DFT results

Task: estimate the r2SCAN+rVV10 result for RbInGa2F8 [Pmmn].
Answer: average volume per atom 14.4 Å^3/atom

Task: estimate the hybrid DFT (HSE06) result for Li2PO2N [Cmc21].
Answer: calculated min. direct gap 7.61 eV

Task: estimate the DFT (r2SCAN) result for Zr4Si4As2SeS [P4mm].
Answer: average volume per atom 18.0 Å^3/atom

Q: What does DFT (r2SCAN) give for TaPd2 [Cmcm]?
A: The density is 13.91 g/cm^3, the decomposition energy (negative if stable) is 18 meV/atom, the atomization energy per atom is 5.82 eV/atom and the total DOS at the Fermi energy is 0.47 per eV per atom.

Task: estimate the DFT (PBEsol) result for the (11-1) face of Ta3W5Mo4 [C2/m].
Answer: E_surf 3.29 J/m²

Task: estimate the DFT (r2SCAN) result for CaNi2Al3 [P6/mmm].
Answer: magnetic moment 0.00 μB per atom

Q: What does r2SCAN+rVV10 give for the (010) face of Na2Ba9Sn3O4 [Cmmm]?
A: The E_surf is 0.56 J/m².

Q: What does DFT (r2SCAN) give for Ti2Mo6Al [P-3m1]?
A: The modulus of elasticity in shear is 60 GPa and the modulus of elasticity in tension is 164 GPa.